DFT results

Within WC, orthorhombic O4PtSn (space group #43) is found to have a mixing energy relative to PtO2 and SnO2 in the Pnnm structure of 31.39 meV per atom.